r²SCAN predicts that the bcc W Σ5 (310)[001] symmetrical tilt grain boundary containing Ru (substituted for W, areal solute concentration 1.26 atoms/nm²) has a shortest Ru-W distance of 2.52 Å, a Bader charge of the Ru solute of -0.76 e and an expansion normal to the boundary, relative to the clean one of -0.02 Å.